PET-MAD-S 1.6 (machine-learned potential) run on AgMg in #166 finished: shear modulus (Hill average) = 17.99 GPa, Young's modulus (Hill average) = 48.53 GPa, elastic constant C11 = 84.45 GPa, elastic constant C12 = 39.59 GPa, elastic constant C13 = 30.47 GPa, elastic constant C33 = 112.3 GPa
r²SCAN run on LaNaO₂, (110)-oriented slab, roughly 8 Å in thickness, outermost La sites occupied by Dy finished: electron affinity = 1.75 eV
GGA-PBE run on FeB-type NiY in #62, (001) surface, film 5.4 angstroms in thickness (remark: doubtful: the k-mesh, or the interpolation on it, may be too coarse) finished: density of states within about 0.2 eV of the Fermi level = 0.581 states/eV per atom
r²SCAN run on LuGaO3 in C2/m, (001) surface, 11.9 Å film finished: electron affinity = 4.41 eV
mBJ run on ordered SnGe₀.₅Si₁.₅N₄ in #6 finished: computed band gap = 2.90 eV
PET-OMat-S+D3(BJ) (machine-learned potential) run on ordered In₀.₅Ga₀.₅Se in #160 finished: volume = 26.8 Å³ per atom
PBE+D3(BJ) run on Sn₂TiS₆ in #12, Al substituting for Sn (Al_Sn), substitution level 1/6 finished: computed gap between filled and empty levels = 0.000 eV
GFN1-xTB (tight binding) run on TiSeS in P-3m1 (remark: doubtful: it relaxed to a cell whose proportions differ from the given one's by over 8%) finished: density of states within about 0.4 eV of the Fermi level = 0.769 states/eV per atom
r²SCAN run on AuCu3-type Ga₃Lu, neutral Ga vacancy (V_Ga), 32-atom supercell finished: mean outward shift of the defect site's first shell of neighbours = -0.040 Å, largest shift of a host atom = 0.070 Å
rev-vdW-DF2 run on ordered W₀.₅Mo₀.₅S₀.₅Te₁.₅ in #156, In substituting for Mo (In_Mo), substitution level 1/4 (remark: doubtful: the moment doesn't fit the electron count, so bands are partly filled on this k-mesh) finished: net spin moment of the cell = 0.779 μB, largest spin moment on one atom = 0.086 μB
PBE+D3 run on ZnLi₂GeO₄ in #12, (010) surface, film 5.8 angstroms in thickness finished: ionization potential = 6.24 eV
GGA-PBEsol run on LuNi4P2 in P42/mnm, (001) surface, 3.5 Å film finished: work function = 4.41 eV
PBE+D3(BJ) run on CrWS₂Se₂ in #156, Sb substituting for S (Sb_S) (next to 3 Cr), 1-in-8 doping, with -2% equibiaxial strain parallel to (0001) (remark: doubtful: the moment doesn't fit the electron count, so bands are partly filled on this k-mesh) finished: net spin moment of the cell = 0.769 μB, largest spin moment on one atom = 0.472 μB
GGA-PBEsol run on TaNbN in P3m1, (11-20) surface, 4.6 Å film finished: density of states within about 0.2 eV of the Fermi level = 0.769 states/eV per atom
MEAM (force field) run on Fe in #225, (001) surface, film 7.3 angstroms in thickness finished: surface energy = 2.35 J/m² [measured: Fe (phase not stated): mean surface energy 2 J/m² (solid, at elevated temperature)]
rev-vdW-DF2 run on SnPbBr₄ in #12, 2D sheet, 2-layer-thick film finished: mean distance to the nearest neighbour = 3.021 Å, height between the outermost atoms = 9.819 Å, mean spacing of the layers = 6.404 Å